DFT results

compound	symmetry	theory	formation enthalpy [eV/atom]	expt.
Hf₂Ba₂KSbO₉	P-3m1	DFT-r2SCAN	-3.05	-
CuCs₄O₄	C2/m	DFT-PBE	-0.94	-
Mn2IrPt	P4/mmm	DFT-r2SCAN	-0.57	-
LiCoCrF6	P42nm	DFT-r2SCAN	-2.86	-
SnSrN₂	R-3m	DFT-PBE	-0.22	-
CrSrSi₂O₆	C2/c	DFT-r2SCAN	-2.87	-
Al₈Ti₄Sc	C2/m	DFT-r2SCAN	-0.34	-
indium(III) telluride (In₂Te₃)	Cc	HSEsol	-0.41	In2Te3 (F-43m): formation enthalpy -192 kJ/mol